According to r2SCAN, LiSmBi2 intermetallic (P4/nmm) has a resistivity at 300 K of a square wire 8 nm wide in r2SCAN of 55.3 μΩ cm.
According to HSE06, LiBa2C3F (P4/mbm) has a calculated least direct gap of 1.96 eV.
At the r2SCAN level, TlSb3S5 (P2_1/c) shows an electronic permittivity by r2SCAN of 9.98.
According to r2SCAN+U, ordered K0.5Na0.5NiO2 (P1) has a density of 3.71 g/cm³ and an energy above competing phases of 60 meV/atom.
At the r2SCAN level, the (10-11) surface of WC-type NbN (P-6m2) shows a surface energy of 3.04 J/m2.
At the r2SCAN level, Pb2GaSbO6 (R3) shows a magnetic moment of 0.00 μB/atom.
According to r2SCAN, lanthanum scandium oxide (La3Sc5O12) (Ia-3d) has a lattice thermal conductivity along a at 300 K by the Boltzmann equation in r2SCAN of 3.78 W/(m K), a lattice thermal conductivity along b at 300 K by the Boltzmann equation in r2SCAN of 3.78 W/(m K), a lattice thermal conductivity along c at 300 K by the Boltzmann equation in r2SCAN of 3.78 W/(m K), a free path beyond which half of the heat is carried at 300 K by the Boltzmann equation in r2SCAN of 79.7 nm, a mean lattice thermal conductivity with one isotope of each element at 300 K by the Boltzmann equation in r2SCAN of 3.80 W/(m K) and a share of the heat-carrying phonons' scattering that is by four-phonon collisions at 300 K by the Boltzmann equation in r2SCAN of 4.0 %.
According to HSE06, platinum tin sulfide (Pt4SnS6) (R-3m) has a calculated band gap of 0.00 eV.
According to r2SCAN, for the best-conducting or the mean polarisation, Ta3SiN4 (Pm-3m) (remark: above a zero of ε1 at 5.00 eV that is too damped to count) has an energy of the lowest plasmon for the best-conducting or the mean polarisation of 21.76 eV.
At the Boltzmann equation in PET-MAD, on a structure that the potential relaxed and DFT didn't level, beryllium orthosilicate (I-42d) (temperature: 300, grain: 20) shows a mean lattice thermal conductivity in grains of 20 nm at 300 K by the Boltzmann equation in a learned potential of 18.11 W/(m K).
At the r2SCAN level, LiInSn2P4 (I-4) shows a volume of 24.5 Å³/atom.
At the r2SCAN level, the (103) surface of LaTiO2N (Ima2) shows a surface energy of 1.45 J/m2.
At the r2SCAN level, Hf3N4H (P4mm) shows a density of 11.09 g/cm³, an energy above competing phases of 140 meV/atom, a cohesive energy of 6.58 eV/atom and a states at Fermi level of 0.12 per eV per atom.
At the a learned potential, on a structure that the potential relaxed and DFT didn't level, Ti9Pb2 intermetallic (R-3m) shows a volume by a learned potential, on a structure that it relaxed and DFT didn't of 18.29 Å³ per atom, a formation energy by a learned potential, on a structure that it relaxed and DFT didn't of 0.016 eV per atom and an energy above rivals by a learned potential, on a structure that it relaxed and DFT didn't of 115 meV per atom.
According to HSE06, ordered CuBSe1.5S0.5 (C2) has a volume of 16.2 Å³/atom.
At the r2SCAN level, barium platinum silicide (Ba2PtSi) (Cmcm) shows a calculated band gap of 0.00 eV.